Computed values

| compound | space group | functional | theoretical band gap [eV] |
|---|---|---|---|
| Li₂MgSiO₄ | Pc, #7 | GW (G0W0 from r²SCAN) | 8.64 |
| Ca₇Zr₈Ge(BO₃)₁₆ | R3, #146 | PBE0 | 5.84 |
| lanthanum gallium oxide La₃GaO₆ | Cmc2₁, #36 | hybrid DFT (HSE06) | 5.48 |
| WC-type ZrTe | - | DFT-PBEsol | 0.00 |